First-principles data

[r2SCAN with spin–orbit coupling] Mg14ZnCrO16 (Pmmm): orbital magnetic moment of chromium with spins along the a axis = -0.016 Bohr magnetons
[r2SCAN with spin–orbit coupling] NbMnAl (Imma): m_orb(Mn) for M ∥ b = 0.003 Bohr magnetons, orbital moment of Mn for c-axis magnetisation = 0.005 Bohr magnetons
[r2SCAN with spin–orbit coupling] BaCo₂AsP (I4mm, #107): orbital magnetic moment of cobalt with spins along the a axis = 0.014 Bohr magnetons
[r2SCAN with spin–orbit coupling] FeSbO₄ (Cmmm, #65): Fe orbital magnetic moment (spin quantization axis along [1 0.03 0]) = 0.015 Bohr magnetons, orbital moment of Fe for c-axis magnetisation = 0.015 Bohr magnetons